{"formula": "tetragonal Al2BAs3", "sg": "I-4m2, tetragonal", "case": "on the lattice of Al2BP3", "xc": "r²SCAN", "lowest zone-center optical phonon frequency (negative if imaginary) [1/cm]": 67.92}
{"formula": "tetragonal magnesium boron nitride (Mg3BN3)", "sg": "P4/mmm, tetragonal", "xc": "PET-OMAD-S (machine-learned potential)", "lowest zone-center optical phonon frequency (negative if imaginary) [1/cm]": 161.5}
{"formula": "rhombohedral Ge3Te4", "sg": "R-3m, rhombohedral", "case": "on the lattice of Sn3Te4", "xc": "r2SCAN+rVV10", "lowest zone-center optical phonon frequency (negative if imaginary) [1/cm]": 12.07}
{"formula": "rhombohedral NiCoGe2Si2", "sg": "R-3m, rhombohedral", "xc": "r²SCAN", "lowest zone-center optical phonon frequency (negative if imaginary) [1/cm]": 93.87}
{"formula": "monoclinic BiAg2SbSe4", "sg": "P2/m, monoclinic", "xc": "r²SCAN", "lowest zone-center optical phonon frequency (negative if imaginary) [1/cm]": 29.58}
{"formula": "Br3F", "sg": "Cmc21", "xc": "rVV10", "lowest zone-center optical phonon frequency (negative if imaginary) [1/cm]": 15.26}
{"formula": "rhombohedral Sn7Se5Te2", "sg": "R-3m, rhombohedral", "case": "on the lattice of Pb7Se5Te2", "xc": "PET-MAD-S 1.6 (machine-learned potential)", "lowest zone-center optical phonon frequency (negative if imaginary) [1/cm]": -72.49}
{"formula": "trigonal Mn3Mg3Se4Te2", "sg": "P3m1, trigonal", "xc": "r²SCAN", "remark": "not the ground state", "lowest zone-center optical phonon frequency (negative if imaginary) [1/cm]": 23.79}
{"formula": "trigonal MoTiSi2C4", "sg": "P3m1, trigonal", "xc": "vdW-DF2", "lowest zone-center optical phonon frequency (negative if imaginary) [1/cm]": 103.6}
{"formula": "tetragonal Al2RhRu2Mo", "sg": "P4mm, tetragonal", "xc": "GGA-PBEsol", "lowest zone-center optical phonon frequency (negative if imaginary) [1/cm]": 124.8}
{"formula": "anatase-type zirconium dioxide", "case": "at 4 GPa", "xc": "GGA-PBEsol", "lowest zone-center optical phonon frequency (negative if imaginary) [1/cm]": 112.9}
{"formula": "tetragonal Ca2LiPO", "sg": "P4/mmm, tetragonal", "xc": "GGA-PBEsol", "lowest zone-center optical phonon frequency (negative if imaginary) [1/cm]": 116.5}
{"formula": "KInS2", "sg": "I-4m2", "xc": "PET-OMat-S+D3(BJ) (machine-learned potential)", "lowest zone-center optical phonon frequency (negative if imaginary) [1/cm]": 76.91}
{"formula": "monoclinic Ge5C3", "sg": "Cm, monoclinic", "case": "-1% biaxial strain in the (001) plane", "xc": "PET-OMat-S (machine-learned potential)", "lowest zone-center optical phonon frequency (negative if imaginary) [1/cm]": 79.78}
{"formula": "rock-salt indium(III) arsenide", "case": "-4.5% uniaxial strain along [110], other dimensions held", "xc": "HISS", "lowest zone-center optical phonon frequency (negative if imaginary) [1/cm]": 89.49}
{"formula": "rhombohedral CaPbS2", "sg": "R-3m, rhombohedral", "xc": "PBEsol+D3", "lowest zone-center optical phonon frequency (negative if imaginary) [1/cm]": 88.23}
{"formula": "L12 FeNi3", "sg": "Pm-3m, cubic", "case": "-1.2% biaxial strain in the (001) plane", "xc": "r²SCAN", "lowest zone-center optical phonon frequency (negative if imaginary) [1/cm]": 213.3}
{"formula": "rhombohedral Ge7STe6", "sg": "R-3m, rhombohedral", "xc": "r²SCAN", "lowest zone-center optical phonon frequency (negative if imaginary) [1/cm]": -136.7}
{"formula": "tetragonal ordered Sn0.25Ge0.5Si0.25O2", "sg": "P-4, tetragonal", "xc": "MACE-MPA-0 (machine-learned potential)", "lowest zone-center optical phonon frequency (negative if imaginary) [1/cm]": 29.72}
{"formula": "A15 RhNb3", "case": "-0.75% biaxial strain in the (001) plane", "xc": "GGA-PBEsol", "lowest zone-center optical phonon frequency (negative if imaginary) [1/cm]": 105.8}
{"formula": "tetragonal Al2PdIr2FeTi2", "sg": "P-4m2, tetragonal", "case": "+2% biaxial strain in the (001) plane, other dimensions held", "xc": "SevenNet-l3i5 (machine-learned potential)", "lowest zone-center optical phonon frequency (negative if imaginary) [1/cm]": -53.54}
{"formula": "Ra4AsP3H4", "sg": "R3m", "xc": "r²SCAN", "lowest zone-center optical phonon frequency (negative if imaginary) [1/cm]": 42.79}
{"formula": "Mn5Al3", "sg": "Im-3m", "xc": "r²SCAN", "lowest zone-center optical phonon frequency (negative if imaginary) [1/cm]": 49.37}
{"formula": "B2 CoAl", "sg": "Pm-3m", "case": "+3% shear strain between [001] and [110]", "xc": "GGA-PBEsol", "lowest zone-center optical phonon frequency (negative if imaginary) [1/cm]": 320.2}